Computed values

Q: What does hybrid DFT (HSE06) give for Fe replacing Si (Fe(Si)) in beta-silicon nitride (charge -1, spin 5/2, about Cs symmetry, nucleus: N with 2 Si at 1.68 Å and 1 Fe at 1.89 Å, 1.89 Å from the atom with the most spin, mean of 2 alike)?
A: The ¹⁴N isotropic hyperfine coupling constant is 3.80 MHz, the axial part b of the ¹⁴N hyperfine interaction (A∥ = a_iso + 2b) is -0.77 MHz, the ¹⁴N nuclear quadrupole coupling constant is -1.23 MHz, the electric field gradient asymmetry parameter is 0.81, the Voronoi spin population of the atom is 0.161 electrons and the local s-channel spin population (PAW-sphere projection) is 0.007 electrons.